Computed values

crystal & symmetry & functional & result & experiment \\
\hline
Mn4CoGaN2 & P-6m2 & DFT-r2SCAN & magnetic moment 0.0 μB per atom & - \\
GaIrRhSc & #216 & DFT-r2SCAN & compression modulus 196 GPa & - \\
BiK$_{3}$Cl$_{6}$ & #14 & r2SCAN+rVV10 shifted to the HSE06 gap & E$_{onset}$ (direct absorption, α = 1/μm) 5.20 eV; calculated absorption onset relative to the band gap 0.05 eV; E$_{onset}$ (direct absorption, α = 10/μm) 5.25 eV; coefficient of direct absorption for 589 nm light 0.00 per μm; maximum theoretical PV efficiency for a 0.5-micrometer-thick absorber (direct absorption only) 0.0 % & - \\
TiHfN$_{2}$ & #141 & DFT-r2SCAN & average atomic basin volume of hafnium from Bader analysis 10.4 Å3; average atomic basin volume of titanium from Bader analysis 8.4 Å3; average atomic basin volume of nitrogen from Bader analysis 11.9 Å3 & - \\
Ba2SnTe2F2 & P-4m2 & r2SCAN+rVV10 & 5p-projected electron count per Ba site in the occupied bands 6.0; VBM-referenced center of mass of the occupied Ba 5p partial DOS -13.16 eV; 5s-projected electron count per Sn site in the occupied bands 2.0; VBM-referenced center of mass of the occupied Sn 5s partial DOS -5.87 eV; 5p-projected electron count per Sn site in the occupied bands 1.8; VBM-referenced center of mass of the occupied Sn 5p partial DOS -3.21 eV & - \\
Ga$_{6}$ZnAg$_{8}$ & #148 & DFT-r2SCAN & interband contribution to ε$_{2}$ at 0.5 eV 143; interband contribution to ε$_{2}$ at 0.75 eV 78; interband contribution to ε$_{2}$ at 1 eV 56; interband contribution to ε$_{2}$ at 1.25 eV 48; interband contribution to ε$_{2}$ at 1.5 eV 36; interband contribution to ε$_{2}$ at 2 eV 22 & - \\
titanium dioxide & #12 & DFT-r2SCAN & G 68.5 GPa; E 181 GPa; Poisson ratio 0.32; density 4.03 g/cc; bulk modulus of elasticity 158 GPa; universal elastic anisotropy (A$_{U}$) 3.0 & TiO2 (phase not stated): Young's modulus 287 GPa (single crystal), density 4.26 g/cm³; TiO2 (rutile, P42/mnm): shear modulus 111 GPa, Poisson's ratio 0.28, bulk modulus 215.5 GPa (adiabatic, ultrasonic) \\
Ba$_{3}$As$_{4}$O & #14 & r2SCAN+rVV10 shifted to the HSE06 gap & calculated absorption onset relative to the band gap 0.07 eV; E$_{onset}$ (direct absorption, α = 10/μm) 1.73 eV; coefficient of direct absorption for 589 nm light 17 per μm; maximum theoretical PV efficiency for a 0.5-micrometer-thick absorber (direct absorption only) 28.3 % & - \\
Ag$_{3}$SiCl$_{2}$F$_{6}$ & #12 & DFT-r2SCAN & 2p-projected electron count per F site in the occupied bands 5.7; band center ε_2p − E$_{F}$ of occupied F states -4.06 eV & - \\
ZnNi$_{2}$La & #59 & DFT-r2SCAN & Re(ε) at 633 nm -2.4; imaginary relative permittivity (2nk) at 633 nm 20 & - \\
MnFr$_{2}$I$_{6}$ & #225 & r2SCAN+U+rVV10 & interband contribution to ε$_{2}$ at 0.5 eV 20; interband contribution to ε$_{2}$ at 0.75 eV 14; interband contribution to ε$_{2}$ at 1 eV 3.9; interband contribution to ε$_{2}$ at 1.25 eV 1.3; interband contribution to ε$_{2}$ at 1.5 eV 0.88; interband contribution to ε$_{2}$ at 2 eV 0.29 & - \\
Ga$_{2}$V$_{3}$NbC$_{2}$ & #156 & DFT-r2SCAN & average interband ε₂ between 800 and 2500 nm 26 & - \\